When interstitial O in the near-interface region of the HfO2/GaN(0001) system (4.4 Å deep in amorphous HfO2, from the N-face GaN(000-1) interface (no. 2), bonded to 3 Hf and 1 O (charge 0) or to 4 Hf (charge -2)) is calculated with HISS (remark: one site in one model; includes a wider rearrangement of the stack; not converged with the cell's size; the same calculation in HSE06 missed its lab check), the defect transition level (0/-2) above E_V of GaN is 1.26 eV.

We ran DFT-PBEsol on the band of the bend of OH bonded to Si (mixed with the Si-O stretch of OH bonded to Si; motion of the slab's own bonds; 2 modes per cell) at the reacting site before the step O-H* + HfCp2Me2 → O-Hf(C5H5)2Me* + CH4 on Q³ α-cristobalite SiO2(101) surface (4.9 SiOH nm⁻²) (supercell cross-section 1.6 nm²) (remark: not checked against measurements; rough, from few k-points) and found that its per-cell infrared absorption intensity summed over x and y in the surface plane is 230 km/mol.